Simulation summary

Within PBE+D3(BJ), monoclinic InB₂N₃ (Cm) is found to have an average distance from the In site to its 3 nearest neighbors of 2.188 Å.